Simulation summary

| Compound | Space group | Theory | Eg (r2SCAN+SOC) [eV] |
|---|---|---|---|
| YI₂F | Immm | r2SCAN with spin–orbit coupling | 2.64 |